Formula	Symmetry	System	Theory	Remark	Result
La₂Hf₃O₉	No. 197	-	OFR2	doubtful: it includes the strain energy of another functional's geometry	formation energy -3.52 eV per atom
Nb₈V₂Mo	No. 12	(100) slab, 22.6 Å thick	hybrid DFT (HSE06)	-	calculated band gap 0.00 eV
Sc2ZrZn	P4/mmm	neutral Zn vacancy, 32-atom cell, from the pure elements	hybrid DFT (HSE06)	doubtful: it includes the strain energy of another functional's geometry	formation energy 1.64 eV
Ti₅Ga₃	No. 15	neutral titanium vacancy (6-fold site), supercell of 32 atoms	DFT (r2SCAN)	-	mean outward shift of the defect site's first shell of neighbours -0.083 Å; largest shift of a host atom 0.229 Å
MoRuGe₄	No. 11	(010) slab, 3.5 Å thick	DFT (r2SCAN)	-	density of states within about 0.2 eV of the Fermi level 0.838 states/eV per atom
YCuSe₂	No. 156	-	DD-RSH-CAM	-	calculated band gap 2.22 eV
GaAl2PAs2	Immm	(001) surface, 17.0 Å film	DFT (LDA)	doubtful: it includes the strain energy of another functional's geometry	surface energy 0.88 J/m²
MgTiO3	P-1	(100) surface, 15.1 Å film	hybrid DFT (HSE06)	-	surface energy 0.81 J/m²